Computed values

crystal & space group & method & remark & bulk modulus [GPa] \\
\hline
MnRh2 & No. 12 & DFT-PBEsol & not the ground state & 212 \\